{"compound": "β-Si3N4(0001) with 6.0 NH2 and 6.0 NH per nm²", "system": "reaction N-H* + SiCl4 → N-SiCl3* + HCl (first ligand exchange), 1.50 nm² cell", "method": "transition-state theory on rev-vdW-DF2//r²SCAN+rVV10", "remark": "r2SCAN+rVV10 missed its lab check on barriers; a lower path may exist", "log10(k/s⁻¹) from the adsorbed state at 300 °C": 10.9, "log10(k/s⁻¹) from the adsorbed state at 400 °C": 11.2}
{"compound": "low-density amorphous InGaZnO4 (5.24 g/cm³)", "system": "In atom (bonded to 6 O; 3.66 Å from the defect) at interstitial H (charge -1; as H on metal; nearest metals In at 1.8 Å, In at 1.9 Å, Zn at 2.6 Å, Ga at 2.8 Å and In at 3.4 Å)", "method": "r2SCAN", "remark": "such values missed their lab check, which had only other elements; a learned potential made the glass; usually not the lowest form at this charge; includes a lasting rearrangement of the glass; the sign means little, as η is near 1", "C_Q(¹¹⁵In) [MHz]": -245, "asymmetry parameter of the nuclear quadrupole interaction": 0.98}